Simulation summary

LDA on r2SCAN+rVV10 geometries predicts that a shorted metal/ferroelectric/metal capacitor with a tetragonal BaTiO₃ (001) film (space group P4mm) between a SrO-ended SrRuO₃(001) bottom contact and a Pd(001) top contact (17-cation-plane film with TiO₂ terminations, cubic-perovskite SrRuO₃ and fcc Pd matched to the film in-plane lattice, sharp interfaces, single domain, P pointing toward the bottom interface after spontaneously switching from the opposite state) (remark: not checked against measurements; sensitive to spin; a band edge is near the Fermi level in r2SCAN+rVV10, so carriers may spill into the film) has an out-of-plane electric field E_z inside the film (negative if antiparallel to P) of -1.1 MV/cm.